DFT results

orthorhombic Ta4NbV3W4Mo4 (space group #38) by r2SCAN => D_calc 13.60 g/cm^3, avg. NN distance rNN 2.716 Å, a 6.346 Å, length of lattice vector b 6.338 Å, length of lattice vector c 12.68 Å, mean bond length at the Nb site for 8-fold coordination 2.751 Å
Cr2Sn3Si (space group C2) by PBEsol (remark: not the ground state) => D_calc 7.473 g/cm^3, avg. NN distance rNN 2.604 Å, a 5.487 Å, length of lattice vector b 8.986 Å, length of lattice vector c 5.024 Å, cell angle beta (conventional cell) 118.9 deg
hexagonal Ba2Mg6Si3 (space group #189) by r2SCAN => D_calc 2.943 g/cm^3, avg. NN distance rNN 2.870 Å, a 8.451 Å, length of lattice vector c 4.604 Å, mean bond length at the Si site for 5-fold coordination 2.778 Å
tetragonal La2PdPtGe2N2 (space group #115) by PBEsol => D_calc 9.096 g/cm^3, avg. NN distance rNN 2.142 Å, mean bond length at the Pd site for 8-fold coordination 2.631 Å, mean bond length at the Pt site for 8-fold coordination 2.631 Å
orthorhombic CoRhCu2Al4 (space group #35) by r2SCAN => D_calc 6.497 g/cm^3, avg. NN distance rNN 2.506 Å, mean bond length at the Rh site for 14-fold coordination 2.722 Å, mean bond length at the Co site for 14-fold coordination 2.712 Å
orthorhombic MgZn2NiO4 (space group #65) by HSE06 => D_calc 6.077 g/cm^3, avg. NN distance rNN 2.115 Å, a 5.976 Å, length of lattice vector b 8.467 Å, length of lattice vector c 3.000 Å, mean bond length at the Mg site for 6-fold coordination 2.113 Å
monoclinic ordered Na2AlScTe1.5Se2.5 (space group #8) by HSE06 => D_calc 4.297 g/cm^3, avg. NN distance rNN 2.765 Å, a 13.83 Å, length of lattice vector b 7.891 Å, length of lattice vector c 8.473 Å, cell angle beta (conventional cell) 122.1 deg
ZnAl2SiAs4 (space group I-42m) by HSE06 => D_calc 4.160 g/cm^3, avg. NN distance rNN 2.401 Å, a 5.661 Å, length of lattice vector c 11.14 Å, mean bond length at the Al site for 4-fold coordination 2.455 Å
triclinic CdVO3 (space group #2) by rev-vdW-DF2 => D_calc 4.905 g/cm^3, avg. NN distance rNN 1.836 Å, a 3.518 Å, length of lattice vector b 4.964 Å, length of lattice vector c 8.278 Å, mean shortest distance from Cd to any other atom 2.299 Å
tetragonal ordered YHf1.5Ti0.5Rh3 (space group #107) by r2SCAN => D_calc 10.70 g/cm^3, avg. NN distance rNN 2.764 Å, a 4.524 Å, length of lattice vector c 20.90 Å, mean bond length at the Hf site for 8-fold coordination 2.751 Å, mean bond length at the Ti site for 8-fold coordination 2.731 Å
orthorhombic Zn3NiO4 (space group #65) by HSE06 (remark: not the ground state) => D_calc 6.891 g/cm^3, avg. NN distance rNN 2.119 Å, a 6.011 Å, length of lattice vector b 8.501 Å, length of lattice vector c 3.007 Å, mean bond length at the Zn site for 6-fold coordination 2.130 Å
monoclinic ordered Pb4CdTe0.5S1.5Se3 (space group #6) by PBEsol => D_calc 8.014 g/cm^3, avg. NN distance rNN 2.937 Å, a 7.313 Å, length of lattice vector b 4.236 Å, length of lattice vector c 17.43 Å, cell angle beta (conventional cell) 98.13 deg